DFT results

DFT-r2SCAN gives monoclinic strontium iron vanadium fluoride SrFeVF10 in Pc, No. 7 a net magnetic moment of 0.00 μB/atom.